Computed values

| Compound | System | Method | Remark | E_seg of Ga from mid-film, negative = favorable [eV per Ga] |
|---|---|---|---|---|
| a free-standing (10-10) film of 6 cation layers cut from wurtzite (P63mc) AlN | 3×2 cell, bare, doped with 1 Ga for Al per 92 Å² cell, dopants in the second cation layer | r²SCAN+rVV10 | this method missed its lab check | -0.037 |